First-principles data

CdTe (space group F-43m) doped with 4.5×10²⁰ cm⁻³ Al occupying 3.12% of the Cd sublattice, periodic impurities in the neutral charge state, lattice vectors from r2SCAN+rVV10 before doping by DFT-r2SCAN (remark: the same calculation in HSE06 missed its lab check) => [m_opt(SOC) − m_opt(no SOC)]/m_opt(no SOC) for the rigid-band pristine host with the same number of electrons 0.0 %
SiGe (space group F-43m) doped with V to 1.5×10²¹ cm⁻³ (6.25% substitution of Ge), ordered-alloy model, periodic arrangement of neutral dopant atoms, cell size and shape as in the undoped r2SCAN bulk by DFT-r2SCAN (remark: the same calculation in HSE06 missed its lab check) => relative change in the optical effective mass due to spin-orbit coupling for the undoped host at the same hole density in the rigid-band approximation 5 %
oxygen-doped c-BN (F-43m) (O on 1.56% of N sites, 1.3×10²¹ O atoms per cm³), periodic charge-neutral doping, pristine r2SCAN lattice constants by DFT-r2SCAN (remark: the same calculation in HSE06 missed its lab check) => [m_opt(SOC) − m_opt(no SOC)]/m_opt(no SOC) for the rigid-band pristine host with the same number of electrons 0.0 %
2H-WSe₂ (space group P63/mmc) with Cl replacing 1% of the Se atoms (3.2×10²⁰ cm⁻³), charge-neutral periodic doped supercell of the layered bulk, at the pristine r2SCAN+rVV10 lattice parameters by r2SCAN on r2SCAN+rVV10 geometries (remark: the same calculation in HSE06 missed its lab check) => [m_opt(SOC) − m_opt(no SOC)]/m_opt(no SOC) for the rigid-band pristine host with the same number of electrons 3 %